HfO2 in #29, F_O, charge 0, spin 1/2, on the O site with 3 Hf at a mean 2.10 Å, about C1 symmetry, nucleus: Hf with 7 O at 2.06 to 2.25 Å, 3.16 Å from the atom with the most spin / DD-PBE0 on HSE06 geometries (remark: this charge is never the stable one; the electron may be partly the host's own) / net spin on the atom (in its Voronoi cell): 0.215 electrons
surface reaction SiCl3OC(CH3)(CHC(CH3)(O))(ads) → acac(ads) + SiCl3(ads) on CsCl-type RuSi(110) with Ru/Si termination, acac: acetylacetonate / harmonic transition-state theory on rev-vdW-DF2 (remark: this method missed its lab check on barriers; a lower, chelated state may have been missed; DFT didn't follow the whole path) / log10 of the forward rate constant in s⁻¹ (200 °C): 5.5 / log10 of the forward rate constant in s⁻¹ (300 °C): 6.7 / log10 of the forward rate constant in s⁻¹ (400 °C): 7.6